Calculated properties

| Compound | System | Method | Remark | Result |
|---|---|---|---|---|
| silicon-rich hydrogenated amorphous silicon nitride (SiN:H) with 13% H (modelled as Si52N56H16) | reaction Si-Si + NH3 → Si-NH2 + H-Si of one molecule with one Si-Si bond, at one 2.6 Å bond picked for a low transition state, with the attacked Si bonded to 2 N and 2 Si, and the leaving Si to 1 N and 3 Si at angles of 109°, 112° and 126° to the bond, in the product | r2SCAN+rVV10 | the glass is a bond-switching model | interatomic distance between the attacked and leaving silicon atoms 3.34 Å; internuclear distance r between the attacked silicon and the nitrogen of the attacking molecule 1.74 Å; N(molecule)–H(transferred) distance 2.31 Å; distance between the leaving Si and the transferred H 1.47 Å |
| a-SiOₓ (x = 1.5, Si$_{44}$O$_{66}$ model) | reaction Si-Si + HCl → Si-Cl + H-Si of one molecule with one Si-Si bond, final (product) state at a representative Si–Si bond (2.33 Å), attacked Si environment 3 O + 1 Si, leaving Si environment 1 O + 3 Si at 104°, 108° and 114° to the bond | r2SCAN+rVV10 | the glass is a bond-switching model | interatomic distance between the attacked and leaving silicon atoms 4.34 Å; internuclear distance r between the attacked silicon and the chlorine of the attacking molecule 2.03 Å; Cl(molecule)–H(transferred) distance 4.77 Å; distance between the leaving Si and the transferred H 1.50 Å |